First-principles data

Task: estimate the PBEsol result for Ni4Au3 [I4/mmm] (spins ferromagnetic).
Answer: E_form 0.1 eV/atom